- clean (110) surface of tungsten, C atom (bonded to 3 C, and to W of the surface) of intact adsorbed (2,4-dimethylpentadienyl)(ethylcyclopentadienyl)ruthenium, surface concentration Γ = 0.88 nm⁻²: PBEsol ΔSCF on r2SCAN+rVV10 geometries (remark: its lab check passed, but had no case like this; partly dissociated, with a bond stretched by over 18%) C 1s binding energy (referenced to the Fermi level, calibrated to one measured line) 284.31 eV
- hydroxylated α-cristobalite SiO2(101) (single silanols, 4.9 OH/nm²), band of the symmetric N-C stretch of CH3 bonded to N (mixed with the rock of CH3 bonded to N; Si-N stretch of N bonded to two C and Si; the higher in wavenumber of 2 such; one mode per cell) at the reacting site after the step O-SiMe3* + SiH(NMe2)3 → O-SiH(NMe2)2* + SiMe3(NMe2) (earlier: SiMe3(NMe2) binds at O-H and loses NMe2 as HNMe2), simulation cell of 1.6 nm²: rev-vdW-DF2 (remark: not checked against measurements; the product may have lower forms) out-of-plane IR intensity per cell 21 km/mol
- bare Si0.5Ge0.5(100), with buckled dimers (p(2×2)), C atom (bonded to H and 2 C, and to Si of the surface) of intact adsorbed Ru(EtCp)2, coverage 0.82 per nm²: PBEsol ΔSCF on r2SCAN+rVV10 geometries (remark: not checked against measurements; one random arrangement of the alloy; partly dissociated, with a bond stretched by over 18%) core-level C 1s binding-energy shift (relative to C bonded to H, 2 C and Ru in gaseous Ru(EtCp)2, 1.43, 1.43 and 2.18 Å from its heavy neighbours) -0.54 eV
- clean (101)-oriented anatase-type TiO2 surface, C atom (bonded to 2 C and N) of intact adsorbed aniline, surface concentration Γ = 0.86 nm⁻²: r2SCAN on r2SCAN+rVV10 geometries C Bader charge (ground state) 0.33 e, Bader atomic charge q(C) in the core-hole final state, hole charge counted -0.86 e, Bader electron gain ΔN of the adsorbate in response to core ionization (overestimates the transferred charge) 0.12
- 4H-SiC (P63mc), P on Si's site next to interstitial F, 4H polytype, charge +1, spin 1/2, on the quasi-cubic site of Si, about C1 symmetry, nucleus: Si with 4 C at 1.86 to 1.90 Å, 1.9 Å from the atom with the most spin: r2SCAN on HSE06 geometries (remark: this charge is never the stable one) site spin magnetisation (Voronoi-cell integration) -0.003 electrons
- CoCl adsorbed on Al/Co-terminated CoAl(110) precovered with 6.6 Cl per nm², 0.91 nm² cell: RPBE//rev-vdW-DF2 (remark: the same calculation in rev-vdW-DF2 missed its lab check on clean surfaces; the program warned about an electronic state) E_ads − E_ads(clean surface), positive if weaker 1.04 eV
- (100) face of bare copper, ordered monolayer of the carboxylic acid C7H5F9O2 (R-COOH → RCOO* + ½ H2, R = 1H,1H,2H,2H-perfluorohexyl), 2.25 × 10¹⁴ molecules/cm², 1 per cell: rev-vdW-DF2 (remark: not checked against measurements) SAM formation energy per molecule vs the unfunctionalized surface and gas-phase precursor (negative if exothermic) -1.30 eV, reaction energy per unit area relative to the uncoated surface and gas-phase molecules (negative = favorable) -2.9 eV/nm², substrate work function before coating 4.81 eV
- cubic Y2O3 (Ia-3), Ge on Y's site next to Hf on Y's site, charge -2, on the Y site with 6 O at 2.28 Å and the Y site with 6 O at 2.25 to 2.33 Å: DFT-r2SCAN net Bader charge of one oxygen atom located 4.7 Å from the centre of the defect -1.47 e, net Bader charge of one yttrium atom located 4.8 Å from the centre of the defect 2.14 e, net Bader charge of one yttrium atom located 5.4 Å from the centre of the defect 2.19 e